At the mBEEF level, Pb substituting for Pt (11-fold site) in Pt2Si (space group P31m) (1 in 18) shows a density of states within about 0.4 eV of the Fermi level of 0.204 states/eV per atom.
According to DFT-r2SCAN, Mo2AlC (space group R3m) has a density of states within about 0.4 eV of the Fermi level of 0.563 states/eV per atom.
According to OFR2, the point defect Re$_{Si}$ in Co$_3$Si (space group P6$_3$/mmc) (1/6 substitution) has a density of states within about 0.4 eV of the Fermi level of 1.198 states/eV per atom.
According to DFT-HSE06, Ti3Rh2In3 (space group P-62m) has a density of states within about 0.4 eV of the Fermi level of 0.352 states/eV per atom.
At the mBEEF level, the point defect Si$_{C}$ (site 2 of 2) in TiNbC (space group R3m) (1/8 substitution) shows a density of states within about 0.4 eV of the Fermi level of 0.629 states/eV per atom.
According to DFT-HSE06, the point defect Cl$_{O}$ (6-fold site) in La$_2$CuO$_4$ (space group Cmce) (1/16 substitution) has a density of states within about 0.4 eV of the Fermi level of 0.089 states/eV per atom.
According to r²SCAN+SOC, the neutral point defect V$_{Pd}$ (site 5 of 5) in ZrPd$_{14}$Bi (space group P4/mmm) (32-site supercell) has a density of states within about 0.4 eV of the Fermi level of 0.900 states/eV per atom.
At the DFT-r2SCAN level, the point defect Co$_{Pt}$ in MgTiIrPt (space group I-4m2) (1/8 substitution) (remark: doubtful: the average over energy may be far from the value at the Fermi level itself, and can even change the other way) shows a density of states within about 0.4 eV of the Fermi level of 0.306 states/eV per atom.
According to r²SCAN+SOC, the point defect Al$_{Mg}$ in MgYRh (space group Pnma) (1/8 substitution) has a density of states within about 0.4 eV of the Fermi level of 0.501 states/eV per atom.
At the DFT (LDA) level, ZrCr$_6$Ge$_6$ (space group P6/mmm) shows a density of states within about 0.4 eV of the Fermi level of 0.867 states/eV per atom.
At the r²SCAN+SOC level, the neutral point defect He$_{i}$ in Sc$_4$ZrO (space group P-1) (36-site supercell) shows a density of states within about 0.4 eV of the Fermi level of 1.018 states/eV per atom.
According to DFT-PBEsol, the point defect Si$_{Ge}$ in Fe$_4$IrCoGe$_2$ (space group P-4m2) (1/8 substitution) has a density of states within about 0.4 eV of the Fermi level of 0.651 states/eV per atom, a spin polarisation near the Fermi level of -17.88 %, a net spin moment of the cell of 39.23 μB and a largest spin moment on one atom of 2.756 μB.